We ran r2SCAN+U on CeNi(PO4)2 in P-3m1 and found that its field gradient Vzz (Ni) is -0.095 ×10²¹ V/m², its field gradient's asymmetry (Ni) is 0.03, its quadrupole coupling size (Ni) is 0.371 MHz, its highest NQR line (Ni) is 0.185 MHz, its field gradient Vzz (P) is -0.93 ×10²¹ V/m² and its field gradient's asymmetry (P) is 0.01.
We ran r2SCAN on Au9Ga2Bi in P6/mmm and found that its mean Bader basin volume (Au) is 19.4 Å³, its mean Bader basin volume (Ga) is 12.0 Å³ and its mean Bader basin volume (Bi) is 23.7 Å³.
When Fr2LiCoF6 in C2/m is calculated with r2SCAN+U, the nearest neighbours (Co–F) is 1.85 Å, the nearest neighbours (Li–F) is 1.91 Å and the nearest neighbours (Fr–F) is 3.06 Å.
When Rb2AgF6 in I4/mmm is calculated with r2SCAN, the electron effective mass is 3.10 electron masses.